Calculated properties

- Au$_{2}$InTi$_{3}$ (space group P4/mmm), at 8 GPa: PBEsol density of states within about 0.2 eV of the Fermi level 1.103 states/eV per atom
- C$_{3}$Hf$_{4}$ (space group R-3m): r2SCAN+rVV10 volume 14 Å³/atom
- Co$_{3}$Ir (space group Imm2): r2SCAN net magnetic moment 1.5 μB/atom
- HfO$_{4}$Sn (space group P-4m2), at 3 GPa: HSE06 computed band gap 3.4 eV
- ordered Hg$_{0.6}$Zn$_{0.4}$Se$_{0.4}$Te$_{0.6}$ (space group Imm2), fixed Cd$_{3}$Zn$_{2}$Se$_{2}$Te$_{3}$ cell: r2SCAN mean distance to the nearest neighbour 2.662 Å, mean distance from the Hg site to its 4 nearest neighbours 2.789 Å
- C4Br6 (space group C2/m): MACE-MPA-0+D3(BJ) (machine-learned potential) (remark: doubtful: it relaxed to a cell whose proportions differ from the given one's by over 8%) volume 34 Å³/atom
- ordered Mg$_{0.25}$Cd$_{0.25}$Hg$_{0.5}$Se (space group P4mm): PBEsol volume 22 Å³/atom
- C$_{10}$H$_{10}$Br$_{2}$N$_{2}$Pd (space group C2/m), (100) in-plane biaxial strain of -2%: rVV10 volume 12 Å³/atom
- AlCoNbNi (space group F-43m), (001) in-plane biaxial strain of -1%: revTPSS net magnetic moment 0.3 μB/atom
- AgBaBiSr (space group F-43m): r2SCAN lattice constant a 8.233 Å, density 6.450 g/cm³, mean distance to the nearest neighbour 3.565 Å, shortest distance from Sr to its first shell of neighbours 3.565 Å, longest distance from Sr to its first shell of neighbours 3.565 Å
- hcp indium metal: PBEsol longitudinal speed of sound in a polycrystal 2.541 km/s, transverse speed of sound in a polycrystal 0.657 km/s, elastic Debye temperature 75.67 K; vs observed: In (A6 (tetragonal), I4/mmm): transverse speed of sound = 710 m/s; In (I4/mmm): longitudinal speed of sound = 2.56 km/s (polycrystal, 293 K); In (phase not stated): Debye temperature = 108 K (calorimetric, from low-temperature heat capacity)
- GaPtV (space group Cmcm): HSE06 formation energy -0.9 eV/atom